Calculated properties

Within r²SCAN, substitutional cadmium (Cd_Ge) in diamond-cubic Ge (ground-state configuration in each charge state) is found to have a relaxation volume of the defect with charge -2, electron chemical potential at the VBM of 12.5 Å3, a ΔV_rel (q = -2, E_F = E_C) of -2.4 Å3, a sensitivity of the defect formation energy to biaxial tensile strain in the (001) plane, charge state -2, electron chemical potential at the VBM of -73 meV/% and a slope of defect formation energy vs. tensile strain, uniaxial stress along [110], charge -2, Fermi level at the valence band edge of -36 meV/%.
the aqueous cleavage of the Ge-O bond of Ge(OGeH3)(OH)2-OGeH3 (a cluster model of GeO2) by HF2⁻ (3 further explicit waters, etchant at 1 mol/L, associative path) was studied in r2SCAN-D4/SMD//B3LYP-D4 (remark: this method missed its lab check), where its product-complex free energy at 25 °C, referenced to the free reactants equals -16.4 kJ mol⁻¹.
Within binary-encounter-Bethe (BEB) theory on Hartree-Fock orbitals with an ωB97M-V threshold, gaseous SiMe3(CF3) (name: trimethyl(trifluoromethyl)silane) (remark: this method missed its lab check) is found to have a maximum total ionisation cross section by electron impact of 15.1 Å².
Within r²SCAN, chromium substituting for germanium (Cr_Ge) in rutile GeO2 (ground-state configuration in each charge state) (remark: the supercell may bias an open shell's anisotropy; not checked against measurements) is found to have a minimum eigenvalue of the elastic dipole tensor P(q = +1), electron chemical potential at the VBM (positive for a defect that expands the host) of -2.0 eV, an elastic dipole P_mid (intermediate eigenvalue, positive for outward expansion of the crystal), charge +1, E_F = VBM of 0.5 eV and a most positive principal value of the elastic dipole tensor for charge state +1, Fermi level pinned at the VBM (positive for an expansive defect) of 1.8 eV.
Within HSE06 + one-dimensional multiphonon theory, cadmium substituting for gallium (Cd_Ga) in β-Ga2O3 [C2/m] (on Ga bonded to 6 O at 2.00 Å on average, magnetization 2 μB per cell at charge +1 and 1 μB per cell at charge 0) (remark: the host also self-traps holes; such values missed their lab check badly, and real capture can be far faster) is found to have a direct multiphonon-emission cross section for valence-band hole capture at 300 K, q = 0 of 8.9e-16 cm², a direct multiphonon-emission cross section for valence-band hole capture at 150 K, q = 0 of 1.4e-15 cm², a direct multiphonon-emission cross section for valence-band hole capture at 450 K, q = 0 of 6.4e-16 cm², a hole capture coefficient C_p at 300 K by direct multiphonon capture, initial charge state 0 of 5.3e-09 cm³/s and an E_a of the hole-capture cross-section σ_p(T) around 300 K (initial charge state q = 0) of -0.02 eV.
OH on the (101) surface of α-cristobalite SiO2 carrying 4.9 Cl atoms per nm² (coverage 0.61 per nm², reacted: its O on 1 Si, Cl came loose from the slab, and in the surface 1 Si-Cl bond opened) was studied in r2SCAN+rVV10 (remark: not checked against measurements; other products may be lower), where its reactive chemisorption energy, gas-phase reference (negative = exothermic) equals -1.31 eV.
The reaction Zn* + 2 Cl* + PEt3(g) → Zn vacancy + ZnCl2(PEt3)(g) at a top Zn atom (originally bonded to 4 Cl) on δ-ZnCl2(100) surface (1.82 nm² surface cell) was studied in RPBE//r2SCAN+rVV10 (remark: not checked against measurements), where its overall reaction energy per atom removed equals 0.38 eV.
The boron-germanium pair (B_Al–Ge_Al) in wurtzite AlN (charge state 0, total spin 1/2, approximate point group C1) was studied in PBEsol on HSE06 geometries (remark: this charge is never the stable one), where its net unpaired spin on all aluminum atoms combined equals 0.17 electrons, its net unpaired spin on all boron atoms combined equals 0.02 electrons, its net unpaired spin on all germanium atoms combined equals 0.26 electrons and its net unpaired spin on all nitrogen atoms combined equals 0.55 electrons.
Within HSE06 ΔSCF on r2SCAN+rVV10 geometries, a surface Cu atom (bonded to 2 H and O, and to Si of the adsorbate; 0.3 Å below the adsorbate-free surface's top heavy atom) beside reacted SiH3(NiPr2) (split into C6H16NSi (on Cu and O) and H (on Cu)) on bare Cu2O(111) (coverage 0.81 per nm²) (remark: its lab check passed, but had no case like this; another termination may be more stable; the surface is metastable, as it has a lower form; includes a rearrangement of the slab; its calibration, in a metal, may not carry over; other products may be lower; less sure for a transition metal in a compound) is found to have a binding energy E_b of the copper 2p3/2 level with respect to the vacuum level of the surface without adsorbates (calibrated to one measured line) of 938.21 eV.
Al diffusion along the Σ5 (001) twist grain boundary in fcc Cu was studied in RPBE (remark: the same calculation in r2SCAN missed its lab check; may depend on the cell's width), where its energy difference between the Al interstitial or interstitialcy and the most stable state of Al there equals 0.54 eV.
the gas-phase dissociation NbO(OH)(OiPr)2⁻ → NbO(OH)(OiPr)⁻ + OiPr was studied in ωB97M-V//ωB97X-D3(BJ) (remark: not checked against measurements), where its dissociation energy (T = 0 K) equals 3.81 eV.
Within LDA, polar o-phase (Pca21) Hf0.5Zr0.5O2 containing uncompensated O vacancies at a site concentration of 3.12% (uniform switching with polar-spacer interchange, (001) film, ε_biax = -2%, one quasirandom Hf16Zr16O62 cell) (remark: the same calculation in r2SCAN+rVV10 missed its lab check; real films switch at far lower fields) is found to have an intrinsic E_c from the steepest slope of the path (forward) of 14.2 MV/cm and an intrinsic coercive field from max. dE/dP along the path, backward switching of 11.1 MV/cm.